First-principles data

PBEsol run on Mo solute occupying a host-atom site in the Σ5 (210)/[001] symmetric tilt GB of fcc Cu, areal density of 1 Mo per 0.14 nm² of interface, extension normal to the interface at 0 K, in-plane cell vectors frozen, 30-site bicrystal, minimum width 3.6 Å, interfaces 12 Å apart, strain relative to the Mo-free bicrystal length, tensile stress positive finished: normal stress σ at a strain of 18% = 21.3 GPa, normal stress σ at a strain of 21% = 22.4 GPa, normal stress σ at a strain of 24% = 22.9 GPa, normal stress σ at a strain of 27% = 23.1 GPa, normal stress σ at a strain of 28.5% = 23.1 GPa, normal stress σ at a strain of 29.25% = 23.1 GPa